* C4H4O3N2 [P-1]: r2SCAN+rVV10 energy separation between the two highest valence bands 0.10 eV
* C21H34O4SSi [P1]: r2SCAN+rVV10 energy separation between the two highest valence bands 0.04 eV
* KVO2(SeO4)·H2O [P21/c]: r²SCAN energy separation between the two highest valence bands 0.00 eV
* Rb3Rh2IrSe6 [C2/m]: r²SCAN energy separation between the two highest valence bands 0.14 eV
* Sr2PbCl6 [P42/mnm]: r2SCAN+rVV10 energy separation between the two highest valence bands 0.00 eV
* ZnBeSe2 [P3m1]: r²SCAN energy separation between the two highest valence bands 0.00 eV
* C2H16B9N [P21]: r2SCAN+rVV10 energy separation between the two highest valence bands 0.00 eV
* Ag2ScInSe4 [I-4]: r2SCAN+rVV10 energy separation between the two highest valence bands 0.08 eV